Computed values

Q: What does PET-MAD-S 1.6 (machine-learned potential) give for a neutral missing germanium atom (V_{Ge}) (10-fold site) in Ge4 La1 Ni6 in P-6m2, No. 187 (33-atom simulation cell, with respect to the elemental phases)?
A: The formation energy is 1.8 eV.

Task: estimate the r²SCAN+SOC result for the (010) surface of RhCu5 in C2/m (5.4 Å film) (remark: doubtful: it includes the strain energy of another functional's geometry).
Answer: surface energy 1.9 J/m²